Calculated properties

r2SCAN meta-GGA run on PbSbO2Cl (Cmcm, No. 63), at a temperature of 300 K finished: lattice component of thermal conductivity (κl) = 1.8 W m-1 K-1, kL (no isotope scattering) = 1.8 W m-1 K-1, lattice thermal conductivity κL for 100 nm grains = 1.6 W m-1 K-1, phonon thermal diffusivity = 0.94 mm²/s, volumetric specific heat at constant volume = 1.92 MJ/(m³ K), heat-capacity-weighted phonon–phonon linewidth in per cent of frequency = 4.6
r²SCAN+U+rVV10 and HSE06 run on MoF4 (molybdenum(IV) fluoride) (P1, No. 1) finished: largest longitudinal component of the piezoelectric stress tensor in any direction = 0.17 C/m², absolute hydrostatic piezoelectric constant dh = 4.2 pC/N, square of the maximum thickness-mode electromechanical coupling factor = 2.5 %, k²_max (thickness-shear mode) = 2.0 %, highest transverse thin-film piezoelectric coefficient e31,f = 0.14 C/m², highest figure of merit for piezoelectric energy harvesting = 0.65 GPa
r²SCAN+U and HSE06 run on Mn2VO5 (C2/c) finished: electronic contribution to the dielectric constant = 5.24, phonon contribution to the static permittivity = 9.73, real part of the refractive index = 2.29, birefringence magnitude = 0.232, below-bandgap Fresnel reflectance = 0.154, electronic polarizability αe = 13.8 Å³ per formula unit
PBEsol+SOC run on hcp osmium finished: EPC constant λ = 0.40, relative contribution of the three lowest phonon branches to λ = 55 %, superconducting Tc = 0.42 K, anisotropic superconducting transition temperature = 0.45 K, superconducting transition temperature from the McMillan formula = 0.47 K, Allen–Dynes Tc = 0.47 K [expt.: electron–phonon coupling constant = 0.382 (by McMillan's formula, from measured Tc and Debye temperature, Coulomb pseudopotential 0.122, McMillan equation), superconducting temperature = 0.66 K (zero magnetic field)]